Calculated properties

(10-11) ilmenite-type NaMnCl3 surface, slab thickness = 21.6 Å by PBEsol => valence band maximum below the vacuum level 5.24 eV